Q: What does r²SCAN give for a (10-12)-oriented surface of LaHgGa in P63mc, hexagonal?
A: The molecular CH4 adsorption energy (DFT, r2SCAN) is -0.23 eV.

Task: estimate the r²SCAN result for nitratine (NaNO3) in R-3c.
Answer: K0 32 GPa
In the lab, it shows a bulk modulus of 26.7 GPa.

Task: estimate the r²SCAN result for a (130)-oriented surface of Sm3Cu6Sn5 in Immm, orthorhombic.
Answer: surface energy per unit area 0.97 J/m²

Q: What does r²SCAN give for Sr2ZnGe2O7 melilite?
A: The mass per unit volume is 4.67 g/cm3, the ΔE vs. competing phases is -19 meV/atom and the cohesive energy (E_coh) is 5.12 eV/atom.

Task: estimate the r2SCAN+rVV10 result for Ca2Ag2Hg in P4/mbm.
Answer: volume per atom 24.4 Å^3/atom

Task: estimate the a hydrogen-like model (on r2SCAN's band mass) result for a N(O) center in orthorhombic inverse perovskite Ca3SiO in Pnma, orthorhombic (remark: a hydrogen-like estimate).
Answer: acceptor ionization energy 0.00 eV and deepest defect transition level, from the nearer of the VBM and CBM 0.00 eV

Q: What does r²SCAN give for Li2BaGeTe4 in I-42m?
A: The optical dielectric constant calculated with r2SCAN is 6.51.

Q: What does r²SCAN give for Cs3Ag3Bi2 in R-3m, rhombohedral?
A: The mass per unit volume is 6.05 g/cm3 and the ΔE vs. competing phases is 2 meV/atom.